Rh2PtB2 [Cc] by r2SCAN meta-GGA -> 4d orbital population per Rh atom (occupied states) 8.2, occupied Rh 4d band centre relative to EF -2.79 eV, 5d orbital population per Pt atom (occupied states) 8.8, occupied Pt 5d band centre relative to EF -4.06 eV, 2p orbital population per B atom (occupied states) 2.4, occupied B 2p band centre relative to EF -5.19 eV
Fe2PdI8 [C2/m] by HSE06 hybrid DFT -> computed E_gap 1.84 eV
Sc3As2S [Immm] by r2SCAN meta-GGA -> elastic constant C44 53.1 GPa, elastic constant C55 89.8 GPa, elastic constant C66 54.1 GPa
Ba4AuIn2 [I4/mmm] by r2SCAN meta-GGA -> mean Bader effective charge QB of Ba 1.05 e, mean Bader effective charge QB of Au -1.56 e, mean Bader effective charge QB of In -1.32 e